Computed values

crystal  symmetry  case  functional  remark  result  lab value
ZrNbSe4  I-4m2  -1.5% uniaxial strain along [001]  DFT-PBEsol  -  ab-plane electron-phonon resistivity at 300 K 108.8 micro-ohm cm; phonon-limited electrical resistivity ρc at 300 K 175.0 micro-ohm cm; dimensionless electron–phonon coupling λel-ph 0.856; electron mean free path λ (300 K) 2.214 nm  -
Cd₃Mg₃S₂Se₄  P3m1  -  DFT-HSE06  -  average volume per atom 26 Å³/atom  -
InGa₃As₄ (indium gallium arsenide)  Pmm2  (010) biaxial strain, ε∥ = +1%, ε⊥ = 0  vdW-DF3-opt2  -  strain energy 2.168 meV/atom; ⟨σ∥⟩ (tension positive) 1.399 GPa  -
strontium thioaluminate (SrAl₂S₄)  I422  -  SG4  -  frequency of the lowest Γ-point optical mode (negative values denote imaginary frequencies) 59.94 cm⁻¹; average electronic part of the relative permittivity 4.869; static refractive index n(0) averaged over directions 2.207; extraordinary minus ordinary refractive index 0.124  -
magnesium orthogermanate (Mg₂GeO₄)  Imma  [001] axis strained uniaxially by +2%  HISS  -  theoretical minimum direct band gap 6.224 eV; strain energy 2.424 meV/atom; applied uniaxial stress (σ > 0 for tension) 3.788 GPa  Mg2GeO4 (spinel, Fd-3m): optical gap = 5.1 eV (film, spectroscopic ellipsometry)
Ba-Sr-Zn compound BaSrZn₄  P6/mmm  -  HSE12  -  theoretical VBM–CBM gap 0.0 eV  -
Co-Pt-Ga compound Co₂PtGa₃  P4/mmm  -  WC  -  density of states within about 0.4 eV of the Fermi energy 0.422 states/eV per atom  -
In₂SnTe (indium tin telluride)  I-42d  -  TPSSh  -  average volume per atom 37 Å³/atom  -
BaCa2C3N6  C2/m  -  HSE06+BSE  -  binding energy of the lowest Q = 0 exciton 0.903 eV; spectral position of the lowest-energy bright exciton 4.328 eV; real part of the complex refractive index at 589 nm with excitonic effects 1.953  -
MgHg₂Se₂Te  Cm  -  DFT-HSE06  -  theoretical minimum direct band gap 0.795 eV  -
YSc₂Ga₂N₅ (yttrium scandium gallium nitride)  R-3m  -  DFT-PBEsol  -  stiffness matrix element C13 102.2 GPa; stiffness matrix element C33 395.4 GPa; stiffness matrix element C44 78.96 GPa; Voigt-Reuss-Hill Poisson ratio ν_VRH 0.311; longitudinal acoustic velocity (polycrystalline average) 7.429 km s⁻¹; S-wave velocity of the polycrystalline material 3.893 km s⁻¹  -
CsLaTe₂ (cesium lanthanum telluride)  R-3m  -  PET-MAD-S 1.6 (machine-learned potential)  -  E_f -1.8 eV/atom  -
Zr₂TiS₃H₃Cl₃  Cm  -  MACE-MPA-0+D3(BJ) (machine-learned potential)  without LO-TO splitting  ω_max(Γ) 1214 cm⁻¹  -
PbHg2ZnTeS3  Pmm2  -  DFT-PBEsol  -  directionally averaged hole effective mass (harmonic mean) 0.445 m_0; ω_max(Γ) of the simulation cell 302.6 cm⁻¹; energy relative to the composition-weighted average of PbHg₂ZnTe₄ and PbHg₂ZnS₄ in their Pmm2 forms -3.277 meV/atom  -
Ta-Nb-W-Mo compound TaNbWMo  F-43m  -  SCAN  -  density of states within about 0.2 eV of the Fermi energy 0.585 states/eV per atom; average electron speed at the Fermi level 8.044 10⁵ m/s  -
Ag₂HgGeSe₃Te  Cm  at p = 1 GPa  PET-OMAD-S+D3(BJ) (machine-learned potential)  -  average volume per atom 24 Å³/atom  -
Ba-Sr-Ca-Zn compound BaSrCa₂Zn  P4/mmm  -  DFT-PBEsol  without LO-TO splitting  ω_max(Γ) 200 cm⁻¹  -
LiCaCO₃F  P-6m2  -  RPA@r2SCAN  -  E_f -2.5 eV/atom  -
Ca-Ag-Bi compound CaAgBi  P6₃mc  -  DFT-HSE06  -  theoretical VBM–CBM gap 0.2 eV  -
BeZn₃Se₃Te  Pmm2  -  DFT-HSE06  without LO-TO splitting  ω_max(Γ) 493 cm⁻¹  -
cubic CaSiO3 perovskite  Pm-3m  -  r2SCAN+D3(BJ)-ATM  -  frequency of the lowest Γ-point optical mode (negative values denote imaginary frequencies) 238.0 cm⁻¹; average electronic part of the relative permittivity 3.546; static refractive index n(0) averaged over directions 1.883; extraordinary minus ordinary refractive index 0.000  CaSiO3 (phase not stated): refractive index = 1.62; CaSiO3 (wollastonite, P-1): size of the birefringence = 0.014 (single crystal, at 589 nm)
InGa₂AsP₂  I-4m2  -  DFT-r2SCAN  -  average volume per atom 23 Å³/atom  -
Ir-Ni-Cu-Al compound Ir₂NiCuAl₄  Cmmm  -  DFT-HSE06  -  bulk modulus 188 GPa  -
BeCd4S5  I-4  at 2 GPa  HISS+SOC  -  theoretical minimum direct band gap 3.139 eV  -
ferroelectric orthorhombic zirconia  -  +3.6% shear deformation between [001] and [010]  DFT-PBEsol  -  strain energy 3.726 meV/atom; shear stress 2.947 GPa  -
La₂YScO₆ (lanthanum yttrium scandium oxide)  P1  -  DFT-HSE06  -  theoretical VBM–CBM gap 5.8 eV  -
Ta-Li compound Ta₂Li  P2₁/m  -  DFT-PBEsol  -  density of states within about 0.2 eV of the Fermi energy 1.052 states/eV per atom; isotropic shear modulus μ (Hill approximation) 28.31 GPa; polycrystalline Young's modulus (Hill) 75.96 GPa; Voigt-Reuss-Hill Poisson ratio ν_VRH 0.342; longitudinal acoustic velocity (polycrystalline average) 3.166 km s⁻¹; S-wave velocity of the polycrystalline material 1.553 km s⁻¹  -
spinel cadmium indate  -  (111) in-plane biaxial strain of +2.4%  DFT-r2SCAN  without LO-TO splitting  ω_max(Γ) 579 cm⁻¹  -
W-Ru-Zn compound WRu₂Zn  Fm-3m  at p = 7.5 GPa  PET-OMat-S (machine-learned potential)  -  average volume per atom 14 Å³/atom  -
MgZn₃S₂Se₂  R3m  +1% [0001] uniaxial strain, lateral dimensions fixed  DFT-r2SCAN  -  strain energy 0.852 meV/atom; applied uniaxial stress (σ > 0 for tension) 1.237 GPa  -
CdGaSbSe  R3m  -  PET-OMat-S (machine-learned potential)  -  frequency of the lowest Γ-point optical mode (negative values denote imaginary frequencies) 36.75 cm⁻¹  -
Li-Ta-Ru-Sn compound LiTaRuSn  F-43m  -  DFT-PBEsol  -  average volume per atom 15 Å³/atom  -